Computed values

(010) Ga2SSeTe surface (space group Cm), 7.8 Å thick film
functional: r2SCAN+D3(BJ)-ATM+SOC
calculated direct band gap: 2.139 eV

SrSbO2Cl (space group Cmcm), (100) surface, 5.6 Å film
functional: hybrid DFT (HSE06)
calculated direct band gap: 3.188 eV

SnCu2Cl6 (space group R3), two-dimensional structure, number of layers: 2
functional: HSE06+D3
calculated direct band gap: 2.400 eV

(11-20) ordered In0.5Ga0.5F3 surface (space group R-3), 12.9 Å thick film
functional: GAM
calculated direct band gap: 3.447 eV

(010) ZnGePAs surface (space group Cc), 15.7 Å thick film
functional: DFT-PBEsol
calculated direct band gap: 1.004 eV

Re2SSeTe2 (space group P-1), two-dimensional structure, 1-layer-thick film
functional: HISS
calculated direct band gap: 1.815 eV
m_h* (harmonic average over directions): 2.123 m₀

GaIn3Te2Se2 (space group Pm), two-dimensional structure, number of layers: 2
functional: HSE12
calculated direct band gap: 1.778 eV

WMo2S6 (space group Cm)
functional: rVV10
calculated direct band gap: 0.865 eV

ZrSe2Br2 (space group P-1)
functional: r2SCAN+D3(BJ)
calculated direct band gap: 1.555 eV

RhNbO4 (space group P2/c)
functional: vdW-DF-cx
calculated direct band gap: 0.495 eV

(010) Ag3BrI2 surface (space group Imm2), 6.7 Å thick film
functional: DFT (r2SCAN)
calculated direct band gap: 2.438 eV

BaCuSeF (space group P4/nmm), (100) surface, 8.3 Å film
functional: hybrid DFT (HSE06)
calculated direct band gap: 2.547 eV
experiment: BaCuSeF (P4/nmm): band gap = 3.0 eV (298 K, bulk, undoped)